Computed values

1. underdense amorphous InGaZnO4 of density 4.75 g/cm³, O atom (bonded to 1 In and 3 Zn; 3.19 Å from the defect) at an O vacancy holding one H (charge -1; as H on metal; the missing O was bonded to 2 In and 1 Ga; nearest metals Ga at 1.9 Å, In at 2.0 Å, In at 2.2 Å, Zn at 3.3 Å and Zn at 3.4 Å): LAK on r2SCAN geometries (remark: such values missed their lab check; a learned potential made the glass; the structure isn't a minimum in HSE06; metals trap two of the electrons, and in HSE06 such forms are almost never as stable as charge +1) ¹⁷O QCC (C_Q) 2.75 MHz
2. amorphous In-Ga oxide (In:Ga = 1:2), O atom (bonded to 2 In and 1 Ga; 3.54 Å from the defect) at interstitial H (charge -1; as H on metal; nearest metals Ga at 1.8 Å, In at 1.9 Å, In at 2.7 Å, Ga at 2.9 Å and Ga at 3.4 Å): LAK on r2SCAN geometries (remark: such values missed their lab check; a learned potential made the glass; usually not the lowest form at this charge) ¹⁷O QCC (C_Q) 5.28 MHz
3. amorphous In-Ga-Zn-O (In:Ga:Zn = 2:3:1), O atom (bonded to 1 In, 1 Ga and 1 Zn; to 1 In, 2 Ga and 1 Zn without the defect; 3.50 Å from the defect) at interstitial H (charge -1; as a hydroxyl; nearest metals Ga at 2.5 Å, Ga at 2.6 Å, Ga at 2.6 Å, In at 2.9 Å and In at 2.9 Å): r²SCAN (remark: such values missed their lab check; a learned potential made the glass; it may ionize in a larger cell; metals trap two of the electrons, and in HSE06 such forms are almost never as stable as charge +1) ¹⁷O QCC (C_Q) 2.72 MHz, quadrupolar asymmetry 0.51
4. amorphous In-Ga-Zn-O (In:Ga:Zn = 1:3:6), O atom (bonded to 1 In, 1 Ga and 2 Zn at 1.79 to 2.35 Å), undefected host, quenched structure no. 3: r²SCAN (remark: such values missed their lab check; a learned potential made the glass) ¹⁷O QCC (C_Q) -3.33 MHz, quadrupolar asymmetry 0.75
5. amorphous In-Ga-Zn oxide (In:Ga:Zn = 3:1:1), O atom (bonded to 1 In and 2 Zn; 3.91 Å from the defect) at interstitial H (charge -1; as H on metal; nearest metals In at 1.8 Å, Ga at 1.9 Å, In at 2.8 Å, In at 3.0 Å and In at 3.2 Å): HSE06 on r2SCAN geometries (remark: such values missed their lab check; a learned potential made the glass; usually not the lowest form at this charge) ¹⁷O QCC (C_Q) 3.66 MHz